Calculated properties

* amorphous Si3N4 with 4.3 NH2 and 4.3 NH per nm², (tert-butyl)(dimethylamino)dimethylsilane adsorbed, 1.16 nm² cell: transition-state theory on HSE06-D3(BJ)//r²SCAN+rVV10 (remark: not checked against measurements; one patch of a glass that a learned potential made; the slab has a lower form) Arrhenius activation energy of molecular desorption (250 °C) 0.66 eV, log10 of the rate constant of molecular desorption in s⁻¹ (150 °C) 10.6, log10 of the rate constant of molecular desorption in s⁻¹ (250 °C) 12.1, log10 of the rate constant of molecular desorption in s⁻¹ (350 °C) 13.1
* bare tungsten(110), bis(ethylbenzene)molybdenum adsorbed on a full inhibitor layer of butanal (bound by butanal → C4H7O* + ½ H2; 4.0 per nm²), less one molecule per cell,, simulation cell cross-section 1.48 nm²: transition-state theory on optB88-vdW//r²SCAN+rVV10 (remark: not checked against measurements; with estimated vibrations) Arrhenius activation energy of molecular desorption (250 °C) 1.13 eV, log10 of the rate constant of molecular desorption in s⁻¹ (150 °C) 4.9, log10 of the rate constant of molecular desorption in s⁻¹ (250 °C) 7.5, log10 of the rate constant of molecular desorption in s⁻¹ (350 °C) 9.3
* amorphous SiO2 surface with an OH density of 4.1 nm⁻², bis(ethylcyclopentadienyl)ruthenium adsorbed on a full inhibitor layer of butyl(dimethylamino)dimethylsilane (bound by SiMe2(nBu)(NMe2) + H* → SiC6H15* + C2H7N; 2.1 per nm²), less one molecule per cell,, simulation cell cross-section 1.45 nm²: transition-state theory on optB88-vdW//r²SCAN+rVV10 (remark: not checked against measurements; one patch of a glass that a learned potential made; the slab has a lower form; with estimated vibrations) Arrhenius activation energy of molecular desorption (250 °C) 1.28 eV, log10 of the rate constant of molecular desorption in s⁻¹ (150 °C) 2.9, log10 of the rate constant of molecular desorption in s⁻¹ (250 °C) 5.9, log10 of the rate constant of molecular desorption in s⁻¹ (350 °C) 7.8
* amorphous Al2O3 surface with an OH density of 7.2 nm⁻², bis(ethylbenzene)molybdenum adsorbed on a full inhibitor layer of acetylacetone (enol) (bound by Hacac + OH* → C5H7O2* + H2O; 3.6 per nm²), simulation cell cross-section 1.11 nm²: transition-state theory on optB88-vdW//r²SCAN+rVV10 (remark: not checked against measurements; crowded by its periodic images; one patch of a glass that a learned potential made; the slab has a lower form; with estimated vibrations) Arrhenius activation energy of molecular desorption (250 °C) 1.03 eV, log10 of the rate constant of molecular desorption in s⁻¹ (150 °C) 6.2, log10 of the rate constant of molecular desorption in s⁻¹ (250 °C) 8.5, log10 of the rate constant of molecular desorption in s⁻¹ (350 °C) 10.1